DFT results

crystal, symmetry, case, experimental value, functional, remark, result
Ba3LaCr2O8, Amm2, -, -, PBE+U, -, magnetic moment 0.1 Bohr magnetons per atom
Sr2TiGeO6, No. 225, -, -, GGA-PBEsol, -, crystallographic density D_x 5.706 g cm⁻³; avg. NN distance r_NN 2.068 Å; cell parameter a 7.697 Å; Ge-site bond length averaged over the 6 nearest neighbours 1.899 Å
Ca2BiTaO6, No. 25, -, -, GGA-PBEsol, -, electron band mass 1.95 m_e
CuAu-ordered Ga2PAs, P-4m2, -, "GaP0.5As0.5 (alloy, F-43m): band gap 2.05 eV", HSE06@PBE, -, calculated band gap E_g 1.9 eV
m-Ni4B3, -, +2% biaxial strain in the (100) plane, -, WC, -, average DOS within approximately ±0.4 eV of the Fermi level 0.443 states/eV per atom
Ga2Se3, No. 167, -, -, GGA-PBEsol, -, cell parameter a 6.484 Å; lattice constant c 17.53 Å; crystallographic density D_x 5.877 g cm⁻³; avg. NN distance r_NN 2.526 Å; shortest Ga–neighbor distance in the first coordination shell 2.526 Å; longest Ga bond length in the first coordination shell 2.669 Å
In2GaYN4, No. 6, +1% uniaxial strain along [001], -, DFT-LDA, -, electron band mass 0.11 m_e
CaIrO3, No. 63, at 8 GPa, -, GGA-PBEsol, -, DOS spin polarization near E_F -8.95 %
AuO2, No. 63, +1.5% biaxial strain in the (001) plane, -, PBE+D3(BJ), -, crystallographic density D_x 9.138 g cm⁻³; out-of-plane strain ε_⊥ for the (001) orientation -1.268 %
zinc-blende AlAs, No. 216, -, "Poisson's ratio 0.26 (zincblende), Knoop hardness 490 kgf/mm², longitudinal speed of sound 5.7 km/s (approximate, derived from GaAs/AlAs superlattice line frequencies with elastic model, along growth axis, Raman folded acoustic phonons), Debye temperature 417 K (sphalerite)", PBE+D3(BJ), -, "ν_VRH 0.265; hardness (Vickers, empirical estimate) 6.033 GPa; speed of sound (longitudinal, polycrystalline) 5.853 km/s; shear sound speed (polycrystalline) 3.309 km/s; Debye temperature from elastic constants 384.2 K"
AlB3N4, No. 44, -, -, HSE06 hybrid DFT, -, calculated band gap E_g 3.8 eV
TiVSi2, Immm, +1% uniaxial strain along [001], -, GGA-PBEsol, -, longest Ti bond length in the first coordination shell 2.805 Å; average transverse strain -0.482 %
ZnHgSeTe, No. 156, -, -, GGA-PBE, -, crystallographic density D_x 6.525 g cm⁻³; avg. NN distance r_NN 2.646 Å; cell parameter a 4.367 Å; lattice constant c 7.281 Å; Zn-site bond length averaged over the 4 nearest neighbours 2.628 Å
CoCdSb2S2, No. 6, -2% biaxial strain in the (001) plane, -, DFT-LDA, -, cell parameter a 5.058 Å; b 3.645 Å; lattice constant c 6.309 Å; crystallographic density D_x 6.840 g cm⁻³; avg. NN distance r_NN 2.383 Å; shortest Cd–neighbor distance in the first coordination shell 2.547 Å
InSe, -, isolated sheet, -, DFT-LDA, -, calculated band gap E_g 1.7 eV
Cu4SnBi10, No. 160, -, -, LAK, doubtful: the cell's symmetry or starting geometry may have kept it from a lower structure, average DOS within approximately ±0.4 eV of the Fermi level 0.249 states/eV per atom
CaPb2Zr3O9, P4mm, -0.5% biaxial strain in the (001) plane, -, revTPSS, -, calculated E_g^dir 3.274 eV
MgSnO2, No. 40, -, -, HSE06@PBE, -, calculated E_g^dir 2.225 eV
anatase HfO2, I41/amd, -, HfO2 (amorphous): band gap 5.7 eV (electron energy loss spectroscopy), GGA-PBEsol, -, calculated band gap E_g 4.4 eV
Ta3WC4, No. 166, at 20 GPa, -, GGA-PBEsol, -, average DOS within approximately ±0.2 eV of the Fermi level 0.318 states/eV per atom
ZrNCl, -, "isolated sheet, -1.2% biaxial strain in its plane", -, GGA-PBEsol, without LO-TO splitting, top zone-centre optical mode 676 cm⁻¹
Ag2CoSn, No. 225, -, -, SevenNet-0 (machine-learned potential), -, lowest optical phonon frequency at Γ (imaginary shown as negative) 55.41 cm⁻¹
MgCdS2, R-3m, -2.4% uniaxial strain along [11-20], -, GLLB-SC, doubtful, electron band mass 0.33 m_e
ZrNbS3Te, No. 156, on the lattice of ZrReS3Te, -, PBE+D3(BJ), -, avg. NN distance r_NN 2.565 Å; Nb-site bond length averaged over the 6 nearest neighbours 2.486 Å